amorphous GeS2, reaction S-S + HBr → S-Br + H-S of one molecule with one S-S bond, at one 2.06 Å bond picked as typical, with the attacked S bonded to 1 S and 1 Ge, and the leaving S to 1 S and 1 Ge at an angle of 94° to the bond, with the molecule beside it, before it reacts by r²SCAN+rVV10 (remark: a learned potential made the glass) -> distance from the attacked S to the leaving S 2.06 Å, distance from the attacked S to the molecule's Br 4.01 Å, distance from the molecule's Br to the transferred H 1.44 Å, distance from the leaving S to the transferred H 4.38 Å